LAK on r²SCAN geometries run on low-density amorphous InGaZnO4 (4.75 g/cm³), O atom (bonded to 2 In and 1 Zn at 2.06 to 2.09 Å), defect-free quenched configuration #4 (remark: such values missed their lab check; a learned potential made the glass) finished: ¹⁷O C_Q = 5.95 MHz